Simulation summary

an intermediate of the gas-phase ligand exchange HfF4 + Al(N(CH3)2)3 → Hf(N(CH3)2)F3 + Al(N(CH3)2)2F, singlet, with both the old and the new bonds; PBE0-D3(BJ)//ωB97X-D3(BJ) (remark: not checked against measurements); relative enthalpy at 298 K (vs. separated reactants): -207.2 kJ mol⁻¹
monoclinic HfO2 in P21/c, interstitial H next to interstitial O, net spin 0 μB at charge +1 and 1 μB at charge 0, in a metastable form at charge 0; DD-r2SCAN (remark: a lower electronic state was found; one charge is never the lowest (negative U); such values missed their lab check); vertical absorption energy for exciting an electron from the defect at charge 0 to the conduction band: 6.58 eV
α-cristobalite SiO$_{2}$(101) with a single-silanol surface concentration of 4.9 × 10¹⁴ cm⁻², reaction O-SiH(NMe2)2* + tBuOH → O-SiH(NMe2)(OtBu)* + HNMe2 (co-reactant's ligand exchange; following O-H* + SiH(NMe2)3 → O-SiH(NMe2)2* + HNMe2; the grafted Si is bonded to one O of the surface), in-plane supercell area of 1.63 nm²; HSE06-D3(BJ)//r2SCAN+rVV10; calculated E$_{gap}$ (thin slab, incl. surface states, before reaction): 5.27 eV; E$_{HOMO}$ − E$_{vac}$ of the slab before the reaction step: -6.13 eV; pre-reaction slab LUMO (vs. vacuum): -0.86 eV; calculated thin-slab band gap with surface states for the product surface after any gaseous product has desorbed: 5.19 eV; slab HOMO energy vs. vacuum after reaction (any gas-phase product removed): -6.11 eV; vacuum-aligned lowest empty level of the slab after reaction and purge of any gaseous product: -0.93 eV
single Fe adatom on the Pt(100) surface; GGA-PBEsol (remark: the same calculation in r2SCAN+rVV10 missed its lab check on metal adatoms); energy change on adsorbing an isolated atom on the surface (negative if bound): -5.914 eV
α-Al2O3 in R-3c, Hf on Al's site next to a vacancy of Al, charge +2, spin 2, about C1 symmetry, nucleus: Al with 6 O at 1.82 to 1.95 Å, 1.95 Å from the atom with the most spin, mean of 2 alike; r2SCAN on HSE06 geometries (remark: the ground state is unsure); ²⁷Al nuclear quadrupole coupling constant (NQCC): -2.72 MHz; N↑ − N↓ in the atom's Voronoi cell: -0.010 electrons
gas-phase ion-pair formation e⁻ + IrCp(CO)(thf) → Ir(CO)(thf)⁺ + Cp⁻ + e⁻, thf: tetrahydrofuran; B2GP-PLYP-D3(BJ)//ωB97X-D3(BJ) (remark: not checked against measurements); minimum energy thermochemically required for the reaction at 0 K: 8.62 eV
amorphous In-Ga-Zn-O (In:Ga:Zn = 1:1:4), O atom (bonded to 1 In and 2 Zn; 3.62 Å from the defect) at an O vacancy with one H 2.1 Å away (charge -1; as H on metal; the missing O was bonded to 1 Ga and 2 Zn; the metals nearest to the vacant site are Ga at 1.5 Å, Zn at 1.6 Å, Zn at 1.9 Å, Ga at 3.3 Å and Zn at 3.4 Å); r²SCAN (remark: such values missed their lab check; a learned potential made the glass; it may ionize in a larger cell; metals trap two of the electrons, and in HSE06 such forms are almost never as stable as charge +1); ¹⁷O QCC (C_Q): 3.50 MHz; asymmetry parameter of the nuclear quadrupole interaction: 0.87
pristine Mo(110), band of the symmetric Mo-C stretch of C bonded to three Mo, O and Ru (mixed with the skeletal bend at C bonded to three Mo, O and Ru; symmetric Ru-C stretch of C bonded to three Mo, O and Ru; the higher in wavenumber of 2 such; one mode per cell) at the reacting site after the step Ru(dmbd)(CO)3 → Ru(dmbd)(CO)2* + CO* (dmbd = 2,3-dimethylbutadiene), in-plane cell area of 1.1 nm²; rev-vdW-DF2 (remark: not checked against measurements; the product may have lower forms); infrared intensity I$_{⊥}$ (per cell, field perpendicular to the surface plane): 13 km/mol
amorphous HfO2 between TiN(001) electrodes, added O atom (bonded to 6 Ti at 2.17 to 2.21 Å; 4.2 Å into the electrode from the electrode's outer plane) at O on N's site (4.2 Å into the electrode from the electrode's outer plane) in a stack; LAK ΔSCF on r2SCAN geometries (remark: atoms' shifts narrowly missed their lab check; one small model of the interface; the stack has a lower, rebuilt form); O 1s CEBE (zero at E$_{F}$, scale calibrated to one measured line): 531.39 eV
copper dialuminide in No. 140, freestanding 0.75 nm thick membrane with (101) surface orientation, made, 12 atomic layers thick, terminated on each side by Al 0.34 Å above the next Cu plane before relaxation, ordered top-side Cl adsorption at 4.3×10¹⁴ atoms/cm², [1-1-1] transport at 300 K, resolved by projection onto atom-centered spheres; r²SCAN; relative contribution of atomic layer 6 from the top (aluminum) to the ballistic conductance: 5.9 %; relative contribution of atomic layer 7 from the top (aluminum) to the ballistic conductance: 4.5 %; relative contribution of atomic layer 8 from the top (copper) to the ballistic conductance: 14.7 %; relative contribution of atomic layer 9 from the top (aluminum) to the ballistic conductance: 5.1 %; relative contribution of atomic layer 10 from the top (aluminum) to the ballistic conductance: 4.8 %; relative contribution of atomic layer 11 from the top (copper) to the ballistic conductance: 14.2 %
N2H4* → NH2NH* + H* on Rh(211) precovered with 5.6 Cl/nm², surface cell area 1.07 nm²; RPBE//rev-vdW-DF2 (remark: the layer rearranges into a higher form than its reference, and a lower one may exist); intrinsic activation energy of the surface step, from the adsorbed reactant: 1.40 eV; activation energy of the reverse reaction from the separately adsorbed products: 0.89 eV; E$_{TS}$(covered) − E$_{TS}$(clean), both relative to the gas phase: 0.47 eV
amorphous In-Ga-Zn-O (In:Ga:Zn = 2:1:3), In atom (with a share of the trapped electrons; neighbours O at 2.10, 2.10 and 2.14 Å; nearest metal Zn at 2.59 Å; 3.96 Å from the defect) at interstitial H (charge -1; as a hydroxyl; nearest metals Zn at 2.6 Å, Zn at 2.6 Å, In at 2.6 Å, In at 2.8 Å and In at 2.8 Å); LAK on r2SCAN geometries (remark: such values missed their lab check, which had only other elements; a learned potential made the glass; it may ionize in a larger cell; metals trap two of the electrons, and in HSE06 such forms are almost never as stable as charge +1; includes a lasting rearrangement of the glass); ¹¹⁵In quadrupolar coupling constant C_Q: -289 MHz; asymmetry parameter of the nuclear quadrupole interaction: 0.76